Computed values

With SevenNet-l3i5 (machine-learned potential), we obtain for V5CrFe4 (P4/mmm) an energy of formation of -0.19 eV/atom.

Calculations on orthorhombic Cu1 Ir2 Zr3 (Cmmm) (-4.5% uniaxial strain along [001]) with DFT (r2SCAN) yield a longest distance from Cu to its first shell of neighbours of 2.838 Å and a mean transverse strain of 2.184 %.

Calculations on tetragonal Al5 Cu1 Pt4 (P4/mmm) with rev-vdW-DF2 yield a refractive index at 193 nm of 1.900 and an extinction coefficient at 193 nm of 1.812.

With DFT (r2SCAN), we obtain for tetragonal Co1 Cr13 Ir2 (P4/mmm) (on the lattice of Fe13CoIr2) (remark: doubtful) a density of states within about 0.4 eV of the Fermi level of 0.556 states/eV per atom, a spin polarisation near the Fermi level of 71.54 %, a shear modulus (Hill average) of 133.8 GPa, a Young's modulus (Hill average) of 326.0 GPa, an elastic constant C11 of 341.5 GPa and an elastic constant C12 of 124.4 GPa.